Calculated properties

V_O–H complex near the a-HfO₂/a-SiO₂ interface, in the amorphous HfO₂, 2.0 Å away from interface 1
functional: hybrid DFT (HSE06)
remark: one site in one model; the defect moves or rebonds away from this site; a lower structure may be missing; the passivant doesn't stay bonded at the defect; a nearby site is lower; a lower state of another sort isn't counted; includes a wider rearrangement of the stack; not checked against measurements
E_bind (> 0 if bound) relative to interstitial H 3.8 Å into amorphous HfO₂, EF at VBM (a-HfO₂): -1.21 eV